| formula | symmetry | system | method | remark | result | measured |
|---|---|---|---|---|---|---|
| MgSiS3 | No. 15 | - | GGA-PBEsol | - | volume 19.7 Å³/atom | - |
| ZnSc2SnO6 | R3 | on the lattice of ZnIn2SnO6 | HSE | - | onset of strong absorption (10 per μm) 5.598 eV; reflectance at 589 nm 10.25 %; refractive index at 589 nm 1.942; extinction coefficient at 589 nm 0.000; refractive index at 193 nm 2.479; extinction coefficient at 193 nm 0.389 | - |
| half-Heusler UPtSn | - | - | GGA-PBEsol | - | elastic Debye temperature 205.9 K | Debye temperature = 185 K (MgAgAs type) |
| YSc2In2N5 | R3m | - | GGA-PBEsol | - | hole mass (harmonic mean over directions) 0.410 m_e | - |
| TaMoS2Se2 | - | sheet | HSE | doubtful | work function 6.05 eV | - |
| NaGaS2 | No. 122 | using the AgGaS2 cell parameters | DFT-LDA | doubtful | hole mass (harmonic mean over directions) 0.699 m_e | - |
| MnRu4Pb3 | No. 139 | -0.8% (001) biaxial strain | r²SCAN | - | lattice constant a 4.551 Å; lattice constant c 12.99 Å; density 13.34 g/cm³; mean distance to the nearest neighbour 2.772 Å; shortest distance from Mn to its first shell of neighbours 2.775 Å; longest distance from Mn to its first shell of neighbours 2.775 Å | - |
| InAl3As3Sb | No. 38 | - | HSE | - | mean electron mass 0.11 m_e | - |
| A7 P | R-3m | -3% biaxial strain in the (0001) plane | r²SCAN+rVV10 | - | density of states within about 0.2 eV of the Fermi level 0.176 states/eV per atom; mean Fermi velocity 7.592 10⁵ m/s; energy relative to the unstrained cell 20.69 meV/atom; mean in-plane stress, positive in tension -7.141 GPa | - |
| Ca3SnF2 | No. 63 | under 1 GPa | evGW0@r²SCAN | - | onset of strong absorption (10 per μm) 2.374 eV; reflectance at 589 nm 33.61 %; refractive index at 589 nm 3.759; extinction coefficient at 589 nm 0.015; refractive index at 193 nm 1.072; extinction coefficient at 193 nm 1.418 | - |
| PdAu3Ga6 | No. 156 | under 16 GPa | r²SCAN | - | change in volume -11.10 % | - |
| Sn3S4Te2 | No. 156 | using the Mo3S4Te2 cell parameters | DFT-LDA | - | density of states within about 0.2 eV of the Fermi level 0.359 states/eV per atom | - |
| FeIr2Zn | No. 123 | - | SOGGA | not the ground state | longitudinal speed of sound in a polycrystal 5.026 km/s; transverse speed of sound in a polycrystal 2.677 km/s; elastic Debye temperature 379.6 K | - |
| ZnGaF5 | No. 71 | -3% strain applied along the [100] axis | HSE | - | calculated smallest direct gap 6.753 eV; uniaxial stress, positive in tension -6.915 GPa | - |
| CO2 | No. 60 | under 4 GPa | r²SCAN+D3(BJ) | - | lowest optical phonon at the zone centre (negative if imaginary) -41.11 cm⁻¹ | - |
| CoNi3TaGe | P3m1 | - | MACE-MPA-0 (machine-learned potential) | - | lowest optical phonon at the zone centre (negative if imaginary) 84.67 cm⁻¹ | - |
| FePd6Mn | No. 123 | - | DFT-LDA | - | calculated band gap 0.00 eV | - |
| WRu8 | No. 139 | - | MACE-MPA-0 (machine-learned potential) | without LO-TO splitting | top optical phonon 182 cm-1 | - |
| BaCdPt | P4/nmm | - | WC | doubtful | density of states within about 0.2 eV of the Fermi level 0.302 states/eV per atom | - |
| C2N2S | No. 64 | using the C2N2Se cell parameters | HSE06+D3 | - | mean electron mass 1.46 m_e | - |
| NaP3O8 | C2/m | - | MACE-MPA-0 (machine-learned potential) | - | volume 12.0 Å³/atom | - |
| SrMnIn3 | No. 221 | - | PBE0-1/3 | - | largest spin moment on one atom 4.000 μB | - |
| FeAlGe | P4/nmm | - | AM05 | doubtful: it includes the strain energy of another functional's geometry | energy of formation -0.30 eV/atom | - |
| BaAu4Bi4 | I4/m | on the lattice of CaAu4Bi4 | HSE | - | density of states within about 0.2 eV of the Fermi level 0.292 states/eV per atom | - |
| Al2TeS | No. 123 | - | GGA-PBEsol | - | calculated band gap 0.00 eV | - |
| CeCoGeH | No. 129 | -1.6% (110) biaxial strain | GGA-PBEsol | doubtful: the average over energy may be far from the value at the Fermi level itself, and can even change the other way | density of states within about 0.2 eV of the Fermi level 1.204 states/eV per atom | - |
| Ba2SrTlO | No. 123 | - | GGA-PBEsol | - | energy of formation -1.30 eV/atom | - |
| CeIrAl4Ga2 | No. 123 | - | PET-OMat-S (machine-learned potential) | - | volume 18.7 Å³/atom | - |
| LaMoAl4 | Pmma | on the lattice of LaFeAl4 | GGA-PBEsol | - | net moment 0.07 μB/atom | - |
| Cd3Zn3S2Se4 | Pm | +1.6% biaxial strain in the (001) plane, other dimensions held | PET-MAD-S 1.6 (machine-learned potential) | - | energy relative to the unstrained cell 4.856 meV/atom; mean in-plane stress, positive in tension 1.921 GPa | - |
| ZrPt2Se4Te2 | No. 8 | - | BEEF-vdW | - | volume 26.6 Å³/atom | - |
| FeBi2 | No. 140 | up-down-up-down spin configuration | rev-vdW-DF2 | doubtful | energy relative to the parallel start 205.2 meV per Fe atom | - |